Simulation summary

GaHf3N2 (P6_3/mmc), face: (0 0 1), rich: N; DFT (r2SCAN); (001) surface energy γ for the lowest-energy termination at the nitrogen-rich limit: 1.77 J/m²; (001) work function (most stable termination, N-rich limit): 4.19 eV